According to GGA-PBEsol, the (100) surface plane of HfSbTe (Immm) (thickness t = 3.8 Å) has a surface energy σ of 0.96 J m⁻².
According to r2SCAN+SOC, the (11-20) surface plane of RuIr2Si2 (P-3m1) (thickness t = 11.9 Å) (remark: doubtful: it includes the strain energy of another functional's geometry) has a surface energy σ of 2.28 J m⁻².
According to HSE, the (10-10) surface plane of LaIrSb (P-62m) (thickness t = 12.9 Å) (remark: doubtful: it includes the strain energy of another functional's geometry) has a surface energy σ of 0.90 J m⁻².
At the GGA-PBEsol level, the (010) surface plane of Ti4CN3 (P2/c) (thickness t = 12.0 Å) shows a surface energy σ of 3.01 J m⁻².